{"compound": "Ba2BeN2", "space_group": "C2/m, no. 12", "method": "hybrid DFT (HSE06)", "calculated band gap [eV]": 1.74}
{"compound": "MgIn2Te4", "space_group": "I-4, no. 82", "method": "r2SCANh", "net magnetic moment [μB per atom]": 0.00}
{"compound": "GeAs2Se4", "space_group": "R-3m, no. 166", "method": "DD-r2SCANH with spin-orbit coupling", "calculated band gap [eV]": 0.67}
{"compound": "CaAl2O4", "space_group": "P2_1, no. 4", "method": "DFT (r2SCAN)", "bulk modulus [GPa]": 86}
{"compound": "Nd4Ni3Ga", "space_group": "Pmm2, no. 25", "method": "DFT (r2SCAN)", "remark": "4f moments left out", "net magnetic moment [μB per atom]": 0.00}
{"compound": "Zr5CrSb2", "space_group": "I4/mcm, no. 140", "system": "(100) surface", "method": "RPBE", "remark": "on (100), with the saddle 1.29 eV below the gas", "barrier to splitting gaseous N2 in RPBE [eV]": 0.00}
{"compound": "Mn4FeGa", "space_group": "Cmmm, no. 65", "method": "DFT (r2SCAN)", "volume [Å³ per atom]": 13.2}
{"compound": "FeCo2Ge2", "space_group": "Pmma, no. 51", "system": "(001) surface", "method": "DFT (r2SCAN)", "adsorption energy of H2O by r2SCAN [eV]": -0.55, "adsorption energy of NH3 by r2SCAN [eV]": -0.82, "adsorption energy of H2O less that of NH3 by r2SCAN [eV]": 0.271}
{"compound": "Sr3Pd2Bi3", "space_group": "Cmcm, no. 63", "system": "(170) surface", "method": "DFT (r2SCAN)", "work function [eV]": 3.12}
{"compound": "FeNi8", "space_group": "I4/mmm, no. 139", "method": "DFT (r2SCAN)", "largest atomic moment [μB]": 3.11, "magnetisation [T]": 1.05, "size of the spin polarisation at Fermi level [%]": 58, "lead of parallel spins over the best other order [meV per magnetic atom]": 58}
{"compound": "TiMo2Si6", "space_group": "C222", "method": "DFT (r2SCAN)", "bulk modulus [GPa]": 195}
{"compound": "Y2C electride", "method": "r2SCAN+rVV10", "formation energy [eV per atom]": -0.43}